Computed values

At the HSE06 hybrid DFT level, the thallium zinc iodide TlZn2I5 in C2 shows a ⟨d⟩ from the Tl site to its 14 NNs of 4.476 Å.